Simulation summary

ZnRh4Mg2Si (P4/mmm) by MACE-MPA-0 (machine-learned potential) → elastic stiffness c44 81.89 GPa, Poisson's ratio from the Hill-averaged bulk and shear moduli 0.289, aggregate compressional wave velocity VP 5.619 km/s, polycrystalline transverse sound velocity 3.062 km/s, Debye characteristic temperature from elastic data 422.1 K
MgAg2GeTe4 (I-4) by LDA → elastic stiffness c44 17.89 GPa, Poisson's ratio from the Hill-averaged bulk and shear moduli 0.386, aggregate compressional wave velocity VP 3.511 km/s, polycrystalline transverse sound velocity 1.514 km/s, Debye characteristic temperature from elastic data 163.3 K
InB2N3 (P3m1) by SevenNet-l3i5 (machine-learned potential) → elastic stiffness c44 55.18 GPa, Poisson's ratio from the Hill-averaged bulk and shear moduli 0.338, aggregate compressional wave velocity VP 7.232 km/s, polycrystalline transverse sound velocity 3.578 km/s, Debye characteristic temperature from elastic data 576.5 K
Ni2YGeP (I4mm) by PET-OMat-S (machine-learned potential) → elastic stiffness c44 77.34 GPa, Poisson's ratio from the Hill-averaged bulk and shear moduli 0.294, aggregate compressional wave velocity VP 5.530 km/s, polycrystalline transverse sound velocity 2.988 km/s, Debye characteristic temperature from elastic data 401.9 K
AgLuSr2F8 (I4/mmm) by PET-MAD-S 1.6+D3(BJ) (machine-learned potential) → elastic stiffness c44 35.29 GPa, Poisson's ratio from the Hill-averaged bulk and shear moduli 0.305, aggregate compressional wave velocity VP 4.825 km/s, polycrystalline transverse sound velocity 2.557 km/s, Debye characteristic temperature from elastic data 346.8 K
Ga2Al2AsBi3 (P3m1) by PET-OMat-S (machine-learned potential) → elastic stiffness c44 19.16 GPa, Poisson's ratio from the Hill-averaged bulk and shear moduli 0.262, aggregate compressional wave velocity VP 3.408 km/s, polycrystalline transverse sound velocity 1.937 km/s, Debye characteristic temperature from elastic data 203.6 K
GaCdAsSe (R3m) by PBEsol → elastic stiffness c44 23.02 GPa, Poisson's ratio from the Hill-averaged bulk and shear moduli 0.306, aggregate compressional wave velocity VP 4.150 km/s, polycrystalline transverse sound velocity 2.194 km/s, Debye characteristic temperature from elastic data 249.3 K
SnPd5Ge (P4/mmm) by MACE-MPA-0 (machine-learned potential) → elastic stiffness c44 57.61 GPa, Poisson's ratio from the Hill-averaged bulk and shear moduli 0.341, aggregate compressional wave velocity VP 4.379 km/s, polycrystalline transverse sound velocity 2.151 km/s, Debye characteristic temperature from elastic data 281.8 K
Ge8Si7C (R3m) by PET-OMAD-S (machine-learned potential) → elastic stiffness c44 41.51 GPa, Poisson's ratio from the Hill-averaged bulk and shear moduli 0.260, empirical Vickers hardness estimate 6.993 GPa, aggregate compressional wave velocity VP 5.916 km/s, polycrystalline transverse sound velocity 3.368 km/s, Debye characteristic temperature from elastic data 410.1 K
Ta4AlC2As (P-6m2) by MACE-MPA-0 (machine-learned potential) → elastic stiffness c44 122.2 GPa, Poisson's ratio from the Hill-averaged bulk and shear moduli 0.281, aggregate compressional wave velocity VP 5.465 km/s, polycrystalline transverse sound velocity 3.016 km/s, Debye characteristic temperature from elastic data 412.4 K
Hg5Se4Te (R3m) by SevenNet-0 (machine-learned potential) → elastic stiffness c44 7.60 GPa, Poisson's ratio from the Hill-averaged bulk and shear moduli 0.401, aggregate compressional wave velocity VP 2.607 km/s, polycrystalline transverse sound velocity 1.059 km/s, Debye characteristic temperature from elastic data 112.4 K
PbGaTi4 (P-6m2) by HSE06 → elastic stiffness c44 63.81 GPa, Poisson's ratio from the Hill-averaged bulk and shear moduli 0.282, aggregate compressional wave velocity VP 5.333 km/s, polycrystalline transverse sound velocity 2.937 km/s, Debye characteristic temperature from elastic data 376.1 K